Computed values

Compound & Space group & System & Method & Remark & top zone-centre optical mode [cm-1] \\
\hline
GaSbNP & P3m1, No. 156 & - & LDA & without LO-TO splitting & 559 \\
Sn4GeSeTe4 & R3m & - & GGA-PBEsol & without LO-TO splitting & 149 \\
NiAu4Ag & P4/mmm & - & EAM (force field) & without LO-TO splitting & 192 \\
Hf2ZrSeTe5 & P3m1, No. 156 & at 6 GPa & r2SCAN+D3(BJ) & without LO-TO splitting & 252 \\